DFT results

r2SCAN meta-GGA run on Mo-Al compound Mo3Al (space group Pm-3n, cubic), freestanding 0.74-nm-diameter nanowire oriented along the [111] direction, 24 atoms per unit cell, composition Al6Mo18 (remark: magnetic here, unlike the bulk, perhaps spuriously; functionals differ widely on its moments; another spin state competes; another spin state is nearly tied, and may conduct very differently) finished: N(EF) = 0.473 states/(eV atom)